At the r²SCAN level, Ce2GdPt3Pb3 (Amm2) shows a Ce spin moment magnitude (with SOC) of 0.90 μ_B, a Gd spin moment magnitude (with SOC) of 7.05 μ_B and a total spin magnetic moment with spin-orbit coupling of 9.10 μB per formula unit.

According to r2SCAN+rVV10, rhombohedral MnAuTe2 (R-3m, No. 166) has a Mn spin moment magnitude (with SOC) of 4.07 μ_B.